Simulation summary

compound	system	functional	result
Zr in place of one Ru atom 3.9 Å below the stepped Ru(10-15) surface	-	rev-vdW-DF2	height of Zr above the clean surface's top atoms -3.81 Å; displacement of Zr from the lattice site 0.08 Å; distance from Zr to the nearest Ru 2.69 Å; Bader charge of Zr 1.43 e; largest displacement of a host atom 0.16 Å
IrSi(011) slab with one Zr atom substituted at the Ir site 0.6 Å below its Si-terminated surface	lattice constants ordered b < a < c, zirconium displaced from the site upon relaxation	rev-vdW-DF2	height of Zr above the clean surface's top atoms 0.32 Å; displacement of Zr from the lattice site 0.96 Å; distance from Zr to the nearest Ir 2.64 Å; distance from Zr to the nearest Si 2.67 Å; Bader charge of Zr 1.46 e; largest displacement of a host atom 0.27 Å